Computed values

compound, space group, case, functional, remark, result
silicon, -, C–Au complex (CSi–AuSi), HSE06, shallow levels aren't counted, highest stable charge state q_max 1 e; lowest stable charge state -1 e
Ir2MnGa, Fm-3m, "(111) surface, ending in Ga over Ir and, on the other side, ending in Ir over Mn", r2SCAN, -, avg. surface energy γs 2.48 J m⁻²; mean surface stress (fxx + fyy)/2 (tension positive) 2.4 N/m